Calculated properties

We ran DFT-r2SCAN on the (011) surface of Na2NiCrF7 [Imma] (remark: may be polar) and found that its surface energy σ is 0.97 J/m^2.
When the Li3AgNb8O22(011) surface [P1, triclinic] is calculated with DFT-r2SCAN (remark: perhaps lowered by a distortion), the surface energy σ is 0.78 J/m^2.
When the Nd2Fe4Co13(10-11) surface [R3m, rhombohedral] is calculated with DFT-r2SCAN, the surface energy σ is 1.80 J/m^2.
When the (10-1) surface of Pb15Zr16VO48 [P1] is calculated with DFT-r2SCAN (remark: perhaps lowered by a distortion), the surface energy σ is 0.90 J/m^2.